{"formula": "NbBTe", "sg": "R-3m", "xc": "r²SCAN+D3(BJ)", "density of states within about 0.2 eV of the Fermi energy [states/eV per atom]": 0.176}
{"formula": "silver dicyanamide", "sg": "Pnma", "case": "-1% uniaxial strain along [001]", "xc": "B1WC", "calculated E_g [eV]": 4.87}
{"formula": "ZrIrSb", "sg": "F-43m", "xc": "LDA", "E_form [eV per atom]": -0.91}
{"formula": "Cs2NaP", "sg": "P63/mmc", "xc": "LDA", "remark": "doubtful: it relaxed to a cell whose proportions differ from the given one's by over 8%", "volume per atom [A^3/atom]": 34.5}
{"formula": "CsRbLi2Br2Cl2", "sg": "Amm2", "xc": "rSCAN", "remark": "doubtful", "hole effective mass (harmonic mean over directions) [m0]": 2.475}
{"formula": "NaIn3Sb2Te2", "sg": "P-4m2", "xc": "optB86b-vdW", "volume per atom [A^3/atom]": 37.1}
{"formula": "TiMoGe", "sg": "P4/nmm", "xc": "HSE", "density of states within about 0.2 eV of the Fermi energy [states/eV per atom]": 0.535}
{"formula": "In5Ga2As3Bi4", "sg": "R3m", "xc": "r²SCAN", "E_form [eV per atom]": -0.14}
{"formula": "Ti3RuZn4", "sg": "P4/mmm", "xc": "GGA-PBEsol", "lowest optical-branch frequency at the BZ center (negative for an imaginary mode) [cm-1]": 52.43}
{"formula": "TaRuP", "sg": "F-43m", "xc": "LDA", "average electron effective mass [m0]": 0.28}
{"formula": "LaFeF6", "sg": "Fm-3m", "case": "-1.6% biaxial strain in the (110) plane", "xc": "r²SCAN", "volume per atom [A^3/atom]": 19.1}
{"formula": "La2YFe3Si6", "sg": "C2/m", "case": "+1.12% shear strain between [100] and [010]", "xc": "PET-OMAD-S (machine-learned potential)", "lowest optical-branch frequency at the BZ center (negative for an imaginary mode) [cm-1]": 21.24}
{"formula": "Pb6S2TeSe3", "sg": "Amm2", "xc": "TASK", "hole effective mass (harmonic mean over directions) [m0]": 0.207}
{"formula": "Ti3Cu4Si2", "sg": "P-62m", "xc": "MACE-MPA-0 (machine-learned potential)", "lowest optical-branch frequency at the BZ center (negative for an imaginary mode) [cm-1]": 120.0}
{"formula": "Zr2AuGa", "sg": "Pmm2", "xc": "r²SCAN", "crystal density [g/cm³]": 9.695, "average distance from each atom to its closest neighbor [Å]": 2.894, "unit cell dimension a [Å]": 3.085, "unit-cell parameter b [Å]": 4.909, "lattice constant c [Å]": 5.079, "mean distance d_avg of the 12 nearest atoms from the Ga site [Å]": 3.004}
{"formula": "Zr2CN", "sg": "P63/mmc", "case": "on the lattice of Nb2CN", "xc": "GGA-PBEsol", "density of states within about 0.2 eV of the Fermi energy [states/eV per atom]": 0.350}